## substitutional Mg on an In site with added H near the amorphous HfO₂/amorphous In₂O₃ interface, in the amorphous In₂O₃, 3.0 Å away from interface 1
HSE results
remark: one site in one model; includes a wider rearrangement of the stack; its depth differs with its charge; not checked against measurements
energy to release H to an interstitial site 4.9 Å into amorphous In₂O₃, Fermi level at the VBM of amorphous In₂O₃: 0.23 eV
energy to release H to an interstitial site 4.9 Å into amorphous In₂O₃, Fermi level at mid-gap of amorphous In₂O₃: 0.23 eV